| crystal | symmetry | case | method | remark | result |
|---|---|---|---|---|---|
| Ni3Au3InSn5 | P3m1 | neutral V_Au (site 1 of 3), supercell size: 36 atoms | PBEsol | - | average DOS within approximately ±0.4 eV of the Fermi level 0.463 states/eV per atom |
| CaSc4Se5 | C2/m | neutral Ca_Sc (site 1 of 2), supercell size: 30 atoms | OFR2 | - | average DOS within approximately ±0.4 eV of the Fermi level 0.464 states/eV per atom |
| Mn3Si | Fm-3m | Co substituting for Mn (next to 4 Mn and 4 Si), 1 in 24 | optB86b-vdW | doubtful | average DOS within approximately ±0.4 eV of the Fermi level 0.924 states/eV per atom; spin polarization near EF 63.74 %; total magnetic moment per cell 10.56 μ_B; highest spin moment of any atom 2.202 μ_B |
| V2WSi2 | P4/mbm | Ge_Si, substitution level 1/12 | HSE06 | - | average DOS within approximately ±0.4 eV of the Fermi level 0.492 states/eV per atom |
| Ca2Mg3Ga | R-3m | - | LDA | - | average DOS within approximately ±0.4 eV of the Fermi level 0.603 states/eV per atom |
| ZrTa5Mo6 | C2/m | neutral Mo vacancy (14-fold site), 24-atom cell | r2SCAN | - | average DOS within approximately ±0.4 eV of the Fermi level 0.938 states/eV per atom |
| TaRuCu2 | I4/mmm | Co_Ru, substitution level 1/9 | r2SCAN | - | average DOS within approximately ±0.4 eV of the Fermi level 0.366 states/eV per atom |
| IrRu3Pt2Ni2Si8 | Cm | - | PBEsol | - | average DOS within approximately ±0.4 eV of the Fermi level 0.424 states/eV per atom; ΔE_mix vs. Amm2 Ir2PtNiSi4 and Amm2 Ru2PtNiSi4 -5.858 meV atom⁻¹ |